r2SCAN predicts that MgInAlS4 (space group I-4) has a bulk elastic modulus of 38 GPa. PBEsol predicts that LaAsO (space group Cmcm) has a bulk elastic modulus of 75 GPa. r2SCAN gives Mg3InAsSe3 (space group R3m) a bulk elastic modulus of 51 GPa. r2SCAN+rVV10 gives MgSb2S4 (space group Pnma) a bulk elastic modulus of 37 GPa. r2SCAN predicts that LuTe2 (space group C2/m) has a bulk elastic modulus of 32 GPa. r2SCAN+rVV10 gives Cs4Si4Te3Se7 (space group Cc) a bulk elastic modulus of 13 GPa. r2SCAN+U predicts that ordered W0.5Mo0.5O2 (space group P-42_1m) has a bulk elastic modulus of 232 GPa. r2SCAN+rVV10 gives TeS2O8 (space group P-1) a bulk elastic modulus of 24 GPa.